DFT results

We ran r2SCAN meta-GGA on Ag substituting for In in Y2ZrInC in P4/mmm (1 in 6) and found that its substitution energy is 1.64 eV. We ran PET-OMat-S (machine-learned potential) on Au_Co in ZnPtCoMn in F-43m (sublattice concentration 1/8) and found that its substitution energy is 0.01 eV. When Rh_W in alpha-WP2 (sublattice concentration 1/12) is calculated with PET-OMat-S (machine-learned potential), the substitution energy is 0.62 eV. We ran r2SCAN meta-GGA on Li_Mg (site 2 of 2) in WScMg2O6 in R3 (sublattice concentration 1/8) and found that its substitution energy is -0.15 eV. When Si_Al (next to 7 Ag and 5 Al) in Al7Ag5 in P2/m (sublattice concentration 1/14) is calculated with SevenNet-l3i5 (machine-learned potential), the substitution energy is 0.72 eV. When P_Se (next to 3 Pd) in a sheet of SnPdSe3 (sublattice concentration 1/12) is calculated with HSE06 hybrid DFT (remark: doubtful: it includes the strain energy of another functional's geometry), the substitution energy is 0.34 eV. We ran r2SCAN meta-GGA on Ca_Au in bcc Au (sublattice concentration 1/32) and found that its substitution energy is -2.06 eV. We ran PET-OMat-S (machine-learned potential) on Fe_Mo (next to 8 Mo) in Mo5W3 in Im-3m (sublattice concentration 1/20) and found that its substitution energy is 0.85 eV. When Fe_Co (site 3 of 3) in Co7IrSi8 in R3 (sublattice concentration 1/14) is calculated with HSE06 hybrid DFT (remark: doubtful: it includes the strain energy of another functional's geometry), the substitution energy is 1.07 eV. When As_Si in AlCo2Si2 in P-3m1 (sublattice concentration 1/18) is calculated with PET-MAD-S 1.6 (machine-learned potential), the substitution energy is 1.03 eV. We ran HSE06 hybrid DFT on Nb substituting for Zr in Zr2Rh2Ag in P4/mbm (1 in 12) and found that its substitution energy is 1.13 eV. When Ca_Ba in SnAu3Ba2Sb4 in C222 (sublattice concentration 1/6) is calculated with DFT (PBEsol), the substitution energy is 1.09 eV. We ran r2SCAN+rVV10 on Fe_Al in MoSi2-type AlAu2 (sublattice concentration 1/9) and found that its substitution energy is 1.00 eV. We ran BEEF-vdW on vanadium replacing niobium (next to 12 Co, 1 Nb and 3 W) in Co8WNb2Ta in P3m1 (sublattice concentration 1/6) (remark: doubtful: it includes the strain energy of another functional's geometry) and found that its substitution energy is 0.38 eV. When Mg_Zn in ZnCo2ScGe2 in P-3m1 (sublattice concentration 1/6) is calculated with N12 (remark: doubtful: it includes the strain energy of another functional's geometry), the substitution energy is 0.05 eV. We ran PET-OMat-S (machine-learned potential) on Cl_S in MnS in Cmc21 (sublattice concentration 1/16) (remark: doubtful) and found that its substitution energy is 0.04 eV. We ran HSE06 hybrid DFT on S_O (site 4 of 11) in Ta2Bi4O11 in P-1 (sublattice concentration 1/22) and found that its substitution energy is 2.73 eV. When In_Zn (site 2 of 2) in BiZn2ScO6 in R3 (sublattice concentration 1/8) is calculated with DFT (PBEsol), the substitution energy is -0.25 eV. When Cl substituting for Se (3-fold site) in laitakarite (Bi4Se3) in R-3m (1 in 12) is calculated with optB88-vdW (remark: doubtful: it includes the strain energy of another functional's geometry), the substitution energy is -0.35 eV. When Bi_Sc in CoScBN in P4/nmm (sublattice concentration 1/8) is calculated with HSE06 hybrid DFT, the substitution energy is 6.90 eV. We ran BEEF-vdW on S_N in Ir2LaB2N in I4/mmm (sublattice concentration 1/5) and found that its substitution energy is 0.69 eV. We ran HSE06 hybrid DFT on Ta_La in T′-CuLa2O4 (sublattice concentration 1/10) (remark: doubtful: it includes the strain energy of another functional's geometry) and found that its substitution energy is -0.45 eV. We ran PET-OMAD-S (machine-learned potential) on Sc_Sn (site 2 of 2) in SnSiGe2 in R3m (sublattice concentration 1/8) and found that its substitution energy is 0.29 eV. We ran r2SCAN+SOC on Si_N (site 2 of 4) in In3N2P in P1 (sublattice concentration 1/16) (remark: doubtful) and found that its substitution energy is 1.64 eV.